Calculated properties

(111)-oriented Si slab terminated with one H per top atom and then given 2.6 Cl-for-H substitutions per nm², recoil ejection of Cl from the surface, 1.15 nm² slab at 0 K, outermost Cl launched along the outward normal, 1 bond to substrate Si
functional: r2SCAN molecular dynamics
remark: this method missed its lab check on differences between elements' cohesive energies; from the kinematics of one elastic head-on hit from behind, so not a sputtering threshold
E$_{min}$ for He ions to deliver the threshold recoil: 13.2 eV
E$_{min}$ for Ne ions to deliver the threshold recoil: 5.19 eV
E$_{min}$ for Ar ions to deliver the threshold recoil: 4.82 eV
E$_{min}$ for Kr ions to deliver the threshold recoil: 5.74 eV
E$_{min}$ for Xe ions to deliver the threshold recoil: 7.17 eV
lowest primary electron energy able to impart the threshold recoil: 72.4 keV